Simulation summary

We ran r2SCAN meta-GGA on the (0001) facet of ThRhSn in P-62m (Th3Rh termination above Rh2Sn3 and, on the other side, Rh2Sn3 termination above Th3Rh) and found that its mean surface energy γ is 1.68 J/m2 and its average isotropic surface stress (positive = tensile) is 2.3 N/m.
We ran r2SCAN+rVV10 with HSE06 band edges on a S self-interstitial in 2H-MoSeS in P63mc (in the growth that favours it most) (remark: further charges may be stable) and found that its formation energy for EF in the middle of the band gap is 3.45 eV.
We ran r2SCAN meta-GGA on the (111) facet of inverse perovskite Tb3InN (N termination above Tb3In) and found that its work function φ is 4.16 eV.
We ran r2SCAN meta-GGA on the (10-10) facet of LaYPt2Ga2 in P-3m1 (LaY termination above PtGa) and found that its work function φ is 2.67 eV.
When As vacancy in Sr2Zn2As3 in C2/m (site 4i at 0.43 0 0.38) is calculated with r2SCAN with HSE06 band edges, the zero-phonon line energy E_ZPL for capture of a hole by the defect with charge 0 is 0.48 eV and the Franck–Condon shift for hole capture at charge 0 is 0.46 eV.
When O on the As site in Zn2Ge2AsP3 in C2 (in the growth that favours it most) is calculated with r2SCAN with HSE06 band edges (remark: further charges may be stable), the formation energy for EF in the middle of the band gap is 2.00 eV.
We ran r2SCAN meta-GGA on the (101) facet of BaMnPF in P4/nmm (P termination above MnF) and found that its height of occupied surface states above the valence-band maximum (VBM) is 0.15 eV and its azimuthally averaged tensile surface stress is 0.4 N/m.
We ran r2SCAN with HSE06 band edges on a missing O atom in Ba2SrWO6 in R-3 (remark: further charges may be stable) and found that its double donor level (2+/+) above Ev is 3.52 eV and its double donor level (2+/+) below Ec is 0.92 eV.
When CaPd2P2 in I4/mmm is calculated with r2SCAN meta-GGA, the formation enthalpy is -0.93 eV/atom.
We ran r2SCAN meta-GGA on the (001) facet of Ga2V3O8 in Cmce (V2O4 termination above Ga) and found that its work function φ is 4.85 eV.
We ran r2SCAN with HSE06 band edges on F on the S site in CuInSiS4 in I-4 and found that its donor level (+/0) above Ev is 1.69 eV, its donor level (+/0) below Ec is 1.03 eV, its acceptor level (0/−) above Ev is 1.98 eV and its acceptor level (0/−) below Ec is 0.73 eV.
We ran r2SCAN+U+rVV10 on CdCoCl4 in C2/m and found that its NN Co–Cl separation is 2.46 Å and its NN Cd–Cl separation is 2.61 Å.